Calculated properties

* amorphous phase of In-Ga-Zn-O with 1:2:1 cation stoichiometry, Ga atom (with a share of the trapped electrons; neighbours O at 1.91, 1.92 and 1.95 Å; nearest metal In at 2.67 Å; 1.71 Å from the defect) at an O vacancy with one H 3.5 Å away (charge -1; as H on metal; the missing O was bonded to 1 In and 2 Ga; the metals nearest to the vacant site are In at 1.5 Å, Ga at 1.7 Å, In at 2.6 Å, Ga at 2.9 Å and Ga at 3.2 Å): LAK on r2SCAN geometries (remark: such values missed their lab check; a learned potential made the glass; metals trap two of the electrons, and in HSE06 such forms are almost never as stable as charge +1; the sign means little, as η is near 1) quadrupole coupling C_Q of ⁷¹Ga 26.9 MHz, field-gradient asymmetry η 0.90
* PbZrO3 (Pbam), K on Pb's site, on the 4h site with 8 O neighbours at a mean 2.73 Å: HSE (remark: the host's gap is unsure; not checked against measurements) transition level above valence band (+3/-1) 0.49 eV, transition level below conduction band (+3/-1) 3.44 eV